DFT results

We ran hybrid DFT (HSE06) on SiSn (space group Imm2) (-3% uniaxial strain along [001]) and found that its computed Eg is 0.3 eV.
When Mg3Pd6Ag2Au (space group C2/m) is calculated with MVS, the computed Eg is 0.0 eV.